{"formula": "Ag₄AuSn", "sg": "C2, #5", "case": "uniaxial [001] strain of -3.6%", "xc": "DFT-r2SCAN", "electronic density of states near the Fermi level (within about 0.2 eV) [states/eV per atom]": 0.271, "uniaxial stress σ (positive in tension) [GPa]": -2.329}